First-principles data

formula	space group	system	method	remark	maximum zone-center phonon frequency (no LO-TO splitting) [cm-1]
MnCoNi10	C2/m	-	PBEsol	without LO-TO splitting	310
ordered ZnSn0.75Ge0.25N2	P1	-	PBEsol	without LO-TO splitting	685
InGaTe3	Cmc21	-	rVV10	without LO-TO splitting	209
RbPBr6	C2/m	-1.5% biaxial strain in the (001) plane	PBEsol	without LO-TO splitting	358
BaWAs3	C2/m	at 3 GPa	PBEsol	without LO-TO splitting	298
BaMgAl	I4/mmm	-	PET-OMAD-S (machine-learned potential)	without LO-TO splitting	290
Sr2MnO2Cl2	I4/mmm	+0.8% uniaxial strain along [001]	PET-OMat-S (machine-learned potential)	without LO-TO splitting	502
iron palladium (FePd)	I41/amd	+1% biaxial strain in the (001) plane, other dimensions held	MEAM (force field)	without LO-TO splitting	196